First-principles data

theta-Al$_2$O$_3$, H–Si defect pair (H$_{i}$–Si$_{Al}$), charge state 0, C1 symmetry
functional: r2SCAN
bond length Si-H (at the defect): 1.500 Å
net spin moment: 0 μB